clean W(110) surface, reaction Hf(MeCp)2Me(OMe) → Hf(MeCp)2(OMe)* + Me* (Hf(MeCp)2Me(OMe) = methoxo(methyl)bis(methylcyclopentadienyl)hafnium) at a full inhibitor layer of butanethiol (bound by BuSH → C4H9S* + ½ H2; 6.1 per nm²), less one molecule per cell,, in-plane cell area 1.48 nm²
functional: rev-vdW-DF2//r²SCAN+rVV10
remark: not checked against measurements; from a constrained structure, not a true saddle; the reference layer relaxed to a lower form
apparent barrier (transition state vs. separated reactants): 5.42 eV
transition-state energy relative to the adsorbed state: 6.06 eV
ΔE‡ shift of the TS level by the inhibitor (inhibited − uninhibited, best site on each): 7.97 eV

amorphous MoO3 surface bearing 4.1 OH groups per square nanometer, a model of the native oxide on Mo metal, reaction Hf(NMe2)4 → Hf(NMe2)3* + NMe2* (Hf(NMe2)4 = tetrakis(dimethylamido)hafnium) at a full inhibitor layer of pyridine (bound by pyridine → C5H4N* + H*; 2.0 per nm²), in-plane cell area 1.46 nm²
functional: r²SCAN+rVV10
remark: not checked against measurements; a surface atom is drawn up, over an unknown barrier; from a constrained structure, not a true saddle; its electronic state is in doubt; one patch of a glass that a learned potential made
apparent barrier (transition state vs. separated reactants): -0.95 eV
transition-state energy relative to the adsorbed state: 0.09 eV
ΔE‡ shift of the TS level by the inhibitor (inhibited − uninhibited, best site on each): 0.31 eV

amorphous HfO2 with 6.7 OH per nm², reaction O-H* + HfCpCl3 → O-Hf(C5H5)Cl2* + HCl (HfCpCl3 = trichloro(cyclopentadienyl)hafnium) at a full inhibitor layer of aniline (bound by aniline + OH* → C6H6N* + H2O; 4.2 per nm²), less one molecule per cell,, 1.19 nm² cell
functional: r²SCAN+rVV10
remark: not checked against measurements; from a constrained structure, not a true saddle; one patch of a glass that a learned potential made; the true top may be higher
apparent barrier (transition state vs. separated reactants): 0.29 eV
transition-state energy relative to the adsorbed state: 1.07 eV
ΔE‡ shift of the TS level by the inhibitor (inhibited − uninhibited, best site on each): 1.49 eV

bare TiN(100), reaction [CH3O]* + Ru(tmm)(CO)3 → [CH3O]Ru(tmm)(CO)2* + CO (Ru(tmm)(CO)3 = tricarbonyl(trimethylenemethane)ruthenium) at a full inhibitor layer of trimethoxy(phenyl)silane (bound by SiPh(OMe)3 → SiC8H11O2* + CH3O*; 1.1 per nm²), 1.78 nm² cell
functional: rev-vdW-DF2//r²SCAN+rVV10
remark: not checked against measurements; from a constrained structure, not a true saddle
apparent barrier (transition state vs. separated reactants): 1.30 eV
transition-state energy relative to the adsorbed state: 1.91 eV

a-Al2O3 slab with 7.2 surface OH per nm², reaction [C8H18O3P]* + Mo(CO)6 → [C8H18O3P]Mo(CO)5* + CO at a full inhibitor layer of octylphosphonic acid (bound by OctPO3H2 → OctPO3H2*; 4.5 per nm²), less one molecule per cell,, in-plane cell area 1.11 nm²
functional: HSE06-D3(BJ)//r²SCAN+rVV10
remark: not checked against measurements; one patch of a glass that a learned potential made; the reference layer relaxed to a lower form; the slab has a lower form
apparent barrier (transition state vs. separated reactants): 1.24 eV
transition-state energy relative to the adsorbed state: 1.86 eV
ΔE_rxn (separated reactants → adsorbed products): 1.13 eV
ΔE_rxn (separated reactants → separated products): 0.38 eV

bare Cu(110), reaction [C6H6N]* + MoO2Cl2 → Cl* + [C6H6N]MoO2Cl at a full inhibitor layer of aniline (bound by aniline → C6H6N* + ½ H2; 3.7 per nm²), 1.08 nm² cell
functional: rev-vdW-DF2//r²SCAN+rVV10
remark: not checked against measurements; from a constrained structure, not a true saddle; the top may be a constrained point on the way into the layer
apparent barrier (transition state vs. separated reactants): -0.02 eV

a-InGaZnO4 slab with 6.9 surface OH per nm², reaction O-H* + Ru(tmm)(CO)3 → O-Ru(CO)3(tmm·H)* (Ru(tmm)(CO)3 = tricarbonyl(trimethylenemethane)ruthenium) at a full inhibitor layer of aniline (bound by aniline + OH* → C6H6N* + H2O; 4.3 per nm²), less one molecule per cell,, in-plane cell area 1.16 nm²
functional: optB88-vdW//r²SCAN+rVV10
remark: not checked against measurements; one patch of a glass that a learned potential made; the slab has a lower form
apparent barrier (transition state vs. separated reactants): 1.15 eV
transition-state energy relative to the adsorbed state: 2.05 eV
ΔE‡ shift of the TS level by the inhibitor (inhibited − uninhibited, best site on each): 1.00 eV

bare Ru(0001), reaction Ru(EtCp)2 → C14H17Ru* + H* (by C-H scission; Ru(EtCp)2 = bis(ethylcyclopentadienyl)ruthenium) at a full inhibitor layer of 1-octanethiol (bound by OctSH → C8H17S* + ½ H2; 5.7 per nm²), less one molecule per cell,, 1.57 nm² cell
functional: optB88-vdW//r²SCAN+rVV10
remark: not checked against measurements; an unconfirmed saddle; the reference layer relaxed to a lower form
apparent barrier (transition state vs. separated reactants): 1.18 eV
transition-state energy relative to the adsorbed state: 1.92 eV
ΔE‡ shift of the TS level by the inhibitor (inhibited − uninhibited, best site on each): 2.85 eV

amorphous SiO2 with 4.1 OH per nm², reaction [C6H5O3P]H* + Ru(EtCp)2 → [C6H5O3P]Ru(EtCp)* + EtCpH (Ru(EtCp)2 = bis(ethylcyclopentadienyl)ruthenium) at a full inhibitor layer of phenylphosphonic acid (bound by PhPO3H2 + OH* → PC6H6O3* + H2O; 3.4 per nm²), 1.45 nm² cell
functional: r²SCAN+rVV10
remark: not checked against measurements; from a constrained structure, not a true saddle; one patch of a glass that a learned potential made; the slab has a lower form
apparent barrier (transition state vs. separated reactants): 1.72 eV
transition-state energy relative to the adsorbed state: 2.40 eV

bare NiSi(010) surface, indexed in Pnma with b as the shortest axis, reaction Hf(NMe2)4 → C8H23HfN4* + H* (by C-H scission; Hf(NMe2)4 = tetrakis(dimethylamido)hafnium) at a full inhibitor layer of butanethiol (bound by BuSH → C4H9S* + H*; 4.4 per nm²), less one molecule per cell,, in-plane cell area 1.13 nm²
functional: rev-vdW-DF2//r²SCAN+rVV10
remark: not checked against measurements; the inhibitors move aside, over an unknown barrier; the reference layer relaxed to a lower form; the slab has a lower form
apparent barrier (transition state vs. separated reactants): 1.39 eV
ΔE‡ shift of the TS level by the inhibitor (inhibited − uninhibited, best site on each): 3.11 eV

clean Co(0001) surface, reaction [C4H9S]* + CoCp2 → C5H5* + [C4H9S]Co(C5H5) (CoCp2 = bis(cyclopentadienyl)cobalt) at a full inhibitor layer of butanethiol (bound by BuSH → C4H9S* + ½ H2; 6.1 per nm²), in-plane cell area 1.47 nm²
functional: optB88-vdW//r²SCAN+rVV10
remark: not checked against measurements; a structure isn't fully relaxed; an inhibitor lifts off the surface, over an unknown barrier; from a constrained structure, not a true saddle
apparent barrier (transition state vs. separated reactants): 4.29 eV

clean Mo(110) surface, reaction Mo(CO)6 → Mo(CO)5* + CO* at a full inhibitor layer of (dimethylamino)dimethyl(octyl)silane (bound by SiMe2(nOct)(NMe2) → SiC12H28N* + ½ H2; 2.6 per nm²), in-plane cell area 1.54 nm²
functional: r²SCAN+rVV10
remark: not checked against measurements; other bonds change too; the inhibitors move aside, over an unknown barrier; the top may be a constrained point on the way into the layer
apparent barrier (transition state vs. separated reactants): 2.58 eV
ΔE‡ shift of the TS level by the inhibitor (inhibited − uninhibited, best site on each): 7.90 eV

clean Pt(111) surface, reaction Ru(tmm)(CO)3 → C7H5O3Ru* + H* (by C-H scission; Ru(tmm)(CO)3 = tricarbonyl(trimethylenemethane)ruthenium) at a full inhibitor layer of butylphosphonic acid (bound by BuPO3H2 → PC4H10O3* + ½ H2; 4.8 per nm²), in-plane cell area 1.67 nm²
functional: r²SCAN+rVV10
remark: not checked against measurements; from a constrained structure, not a true saddle
apparent barrier (transition state vs. separated reactants): 4.87 eV
transition-state energy relative to the adsorbed state: 5.24 eV
ΔE‡ shift of the TS level by the inhibitor (inhibited − uninhibited, best site on each): 7.90 eV

amorphous Si3N4 surface with 4.3 NH2 nm⁻² and 4.3 NH nm⁻², reaction N-H* + HfCl4 → N-HfCl3* + HCl at a full inhibitor layer of octylphosphonic acid (bound by OctPO3H2 + NH2* → PC8H18O3* + NH3; 4.3 per nm²), less one molecule per cell,, in-plane cell area 1.16 nm²
functional: ωB97M-V//r²SCAN+rVV10
remark: not checked against measurements; its edge-sharing tetrahedra may be unusually reactive; one patch of a glass that a learned potential made; the reference layer relaxed to a lower form; the slab has a lower form
apparent barrier (transition state vs. separated reactants): 0.90 eV
transition-state energy relative to the adsorbed state: 1.32 eV
ΔE‡ shift of the TS level by the inhibitor (inhibited − uninhibited, best site on each): 2.22 eV
ΔE_rxn (separated reactants → adsorbed products): 0.63 eV
ΔE_rxn (separated reactants → separated products): 0.64 eV